Simulation summary

PBE+D3(BJ) run on ZrSnSe2S2 (P2/m, No. 10), (4,4) superlattice finished: mass per unit volume = 5.034 g/cm^3, ⟨dNN⟩ = 2.626 Å, a = 6.561 Å, lattice parameter b = 3.687 Å, c-axis length = 23.57 Å, conventional unit-cell parameter β = 91.68 deg